a Ge dangling bond (backed by two Si and one Ge) with added OH near the interface of SiO2 on relaxed Si0.5Ge0.5(001) (1.4 Å into the Si0.5Ge0.5 from interface 1) was studied in DFT-HSE06 (remark: one site in one model; shallow levels aren't counted; a lower structure may be missing; its depth differs with its charge), where its equilibrium defect charge state across the full band gap of Si0.5Ge0.5 equals 0.00 e.